Relaxed structures from a DFT study of the gas-phase abstraction NiCl2 + GeH3 → NiCl + GeH3Cl

They can include metastable forms and fragments. Learned potentials proposed many of the starting structures.

The products' complex (2 Cl, 1 Ge, 3 H and 1 Ni atoms, doublet), relaxed in ωB97X-D3(BJ):
7
pbc="F F F"
Ni 0.217 1.197 0.589
Cl 1.072 3.091 0.978
Cl -1.532 -0.299 1.154
Ge -0.177 -0.94 -0.446
H 0.482 -2.233 0.015
H 0.935 0.231 -0.566
H -0.998 -1.047 -1.724

An intermediate (2 Cl, 1 Ge, 3 H and 1 Ni atoms, doublet), relaxed in ωB97X-D3(BJ):
7
pbc="F F F"
Ni 1.419 1.097 -0.025
Cl 1.026 -0.377 1.566
Cl 1.429 2.319 -1.725
Ge -0.729 -0.69 0.196
H -1.517 0.614 0.181
H -0.171 -1.156 -1.143
H -1.458 -1.807 0.95

The reactants' complex (2 Cl, 1 Ge, 3 H and 1 Ni atoms, doublet), relaxed in ωB97X-D3(BJ):
7
pbc="F F F"
Ni 0.568 1.12 0.862
Cl 0.694 -0.255 2.413
Cl 0.227 2.479 -0.666
Ge -0.252 -0.615 -0.485
H -1.712 -0.643 -0.039
H -0.063 -0.212 -1.945
H 0.537 -1.875 -0.141
